crystal, symmetry, functional, result
MgO4PtZn, Imma, r2SCAN shifted to the HSE06 gap, refractive index for 589 nm light polarised parallel to the a-axis 2.15; refractive index n_b at 589 nm 2.30; refractive index for 589 nm light polarised parallel to the c-axis 2.25
GaCr5S8, Cm, r2SCAN shifted to the HSE06 gap, principal refractive index at 589 nm (12° from a) 3.34; refractive index at 589 nm at 27° to the c axis 3.51; refractive index n_b at 589 nm 3.64
Tl2Y2ZrSe6, C2/m, r2SCAN+rVV10 shifted to the HSE06 gap, refractive index at 589 nm nearly normal to the bc plane 3.02; refractive index n_b at 589 nm 3.15; refractive index at 589 nm at 8° to the c axis 3.27
C17H12FNO, P-1, r2SCAN+rVV10 shifted to the HSE06 gap, refractive index n at 43° from [010] (λ = 589 nm) 1.69; principal refractive index at 589 nm (32° from a) 2.02; refractive index at 589 nm at 51° to the c axis 2.14
Na4BaO3, Cc, r2SCAN shifted to the HSE06 gap, "principal refractive index at 589 nm (6° from a) 1.78; refractive index n_b at 589 nm 1.78; refractive index (589 nm, nearly ⊥ ab plane) 1.83"
H6RhY, R-3m, r2SCAN shifted to the HSE06 gap, refractive index for 589 nm light polarised normal to the c axis 2.80; refractive index for 589 nm light polarised parallel to the c-axis 2.97
NNa3O4, Pbca, r2SCAN shifted to the HSE06 gap, refractive index for 589 nm light polarised parallel to the a-axis 1.54; refractive index n_b at 589 nm 1.55; refractive index for 589 nm light polarised parallel to the c-axis 1.54
LaFeWO6, Pc, r2SCAN+U shifted to the HSE06 gap, refractive index at 589 nm at 43° to the c axis 2.38; refractive index n at 42° from [010] (λ = 589 nm) 2.38; principal refractive index at 589 nm (25° from a) 2.39